DFT results

When a hydrogen–carbon defect pair (H(i)–C(As)) in cubic boron monoarsenide (charge -1, C3v symmetry, local vibrational mode: the highest of 7 found about its light atoms, mainly a stretch of B-H) is calculated with RPBE at r2SCAN's lattice (remark: further local modes may be missing; rough, as the stretch pulls hard on its neighbours), the harmonic mode frequency ω (64-site supercell, Brillouin zone sampled at one point) is 1924 cm⁻¹.
We ran r2SCAN+rVV10 on substitutional Ni (for Al) at the Al3Sc(111)‖BLG coincidence interface (solute density one per 0.87 nm², 3:16 coincidence cell, 30° rotation, graphene strained by 1.8% and 1.8%) (remark: not checked against measurements; an idealized interface, with no sites tried inside the graphene) and found that its fracture-surface segregation energy of a substitutional solute relative to bulk Al3Sc, solute on the Al3Sc side (negative if bound) is 0.57 eV.